Simulation summary

| crystal | symmetry | method | result |
|---|---|---|---|
| Mg2MnWN4 | No. 31 | r2SCAN | formation energy -0.9 eV atom⁻¹ |
| MoV$_{2}$O$_{5}$ | C2/c | r2SCAN+U | largest local moment 1.44 Bohr magnetons; magnetic polarization J 0.82 T; spin polarization ratio at the Fermi energy (absolute value) 100 %; energy of the lowest non-ferromagnetic order relative to the ferromagnetic state 22 meV per magnetic atom |
| AgBI4 | Cmcm | the RPA on the volume (on r2SCAN's orbitals) | V$_{RPA}$ 32.89 Å^3/atom |
| HfAl$_{2}$S$_{5}$ | Cmc2$_{1}$ | r2SCAN+rVV10 | calculated density 3.71 g/cc; E$_{hull}$ (compound itself excluded from the hull) 55 meV/atom; cohesive energy (E$_{coh}$) 5.10 eV atom⁻¹ |